First-principles data

## Na5AlS4 [P21/m]
r2SCAN+SOC results
energy separation of the spin-split valence bands: 0.00 meV
valence-band spin-splitting coefficient α: 0.00 eV Å
conduction-band spin splitting: 0.00 meV
spin-splitting coefficient α_CB: 0.00 eV Å

## K2NpTa3O12 [R-3m]
r2SCAN+SOC results
energy separation of the spin-split valence bands: 0.00 meV
valence-band spin-splitting coefficient α: 0.00 eV Å
conduction-band spin splitting: 0.00 meV
spin-splitting coefficient α_CB: 0.00 eV Å

## Si(SeO3)2 [P21/c]
r2SCAN+SOC results
energy separation of the spin-split valence bands: 0.00 meV
valence-band spin-splitting coefficient α: 0.00 eV Å
conduction-band spin splitting: 0.00 meV
spin-splitting coefficient α_CB: 0.00 eV Å

## C20H15AuN2Sn [C2/c]
r2SCAN+SOC results
energy separation of the spin-split valence bands: 0.00 meV
valence-band spin-splitting coefficient α: 0.00 eV Å
conduction-band spin splitting: 0.00 meV
spin-splitting coefficient α_CB: 0.00 eV Å

## Li2Pt(OH)6 [P-3]
r2SCAN+SOC results
energy separation of the spin-split valence bands: 0.00 meV
valence-band spin-splitting coefficient α: 0.00 eV Å
conduction-band spin splitting: 0.00 meV
spin-splitting coefficient α_CB: 0.00 eV Å

## Cs2SiOSe2 [C2/m]
r2SCAN+SOC results
energy separation of the spin-split valence bands: 0.00 meV
valence-band spin-splitting coefficient α: 0.00 eV Å
conduction-band spin splitting: 0.00 meV
spin-splitting coefficient α_CB: 0.00 eV Å

## α-P3N5 [C2/c]
r2SCAN+SOC results
energy separation of the spin-split valence bands: 0.00 meV
valence-band spin-splitting coefficient α: 0.00 eV Å
conduction-band spin splitting: 0.00 meV
spin-splitting coefficient α_CB: 0.00 eV Å

## Fr2Ga2As2Se [C2/m]
r2SCAN+SOC results
energy separation of the spin-split valence bands: 0.00 meV
valence-band spin-splitting coefficient α: 0.00 eV Å
conduction-band spin splitting: 0.00 meV
spin-splitting coefficient α_CB: 0.00 eV Å

## C17H16O3S [P-1]
r2SCAN+SOC results
energy separation of the spin-split valence bands: 0.00 meV
valence-band spin-splitting coefficient α: 0.00 eV Å
conduction-band spin splitting: 0.00 meV
spin-splitting coefficient α_CB: 0.00 eV Å

## MgAs4 [P21/c]
r2SCAN+SOC results
energy separation of the spin-split valence bands: 0.00 meV
valence-band spin-splitting coefficient α: 0.00 eV Å
conduction-band spin splitting: 0.00 meV
spin-splitting coefficient α_CB: 0.00 eV Å

## C16H20O2S [P-1]
r2SCAN+SOC results
energy separation of the spin-split valence bands: 0.00 meV
valence-band spin-splitting coefficient α: 0.00 eV Å
conduction-band spin splitting: 0.00 meV
spin-splitting coefficient α_CB: 0.00 eV Å

## RbMg4AsP2 [P4/mmm]
r2SCAN+SOC results
energy separation of the spin-split valence bands: 0.00 meV
valence-band spin-splitting coefficient α: 0.00 eV Å
conduction-band spin splitting: 0.00 meV
spin-splitting coefficient α_CB: 0.00 eV Å